Calculated properties

Task: estimate the DFT (PBEsol) result for indium(III) telluride (P21/m, monoclinic) (remark: without LO-TO splitting).
Answer: highest-frequency Γ mode without LO–TO splitting 190 cm⁻¹

Q: What does DFT-LDA give for NaZr2PTe2 (R-3m, rhombohedral)?
A: The D(E) averaged from about 0.2 eV below to about 0.2 eV above E_F is 0.276 states/eV per atom.

Q: What does MACE-MPA-0 (machine-learned potential) give for CaLa3Cd4Si4 (C2/m)?
A: The V/N is 25 Å³/atom.

Q: What does DFT (PBEsol) give for MgGa2GeN4 (I-42m, tetragonal)?
A: The electron effective mass m* is 0.19 m_0.